Formula & Symmetry & Theory & Energy relative to the composition-weighted average of LaPtGe$_2$ and LaAuGe$_2$ in their Cmcm forms [meV per atom] \\
\hline
La$_4$Pt$_3$AuGe$_8$ & #8 & PBEsol & -2.978 \\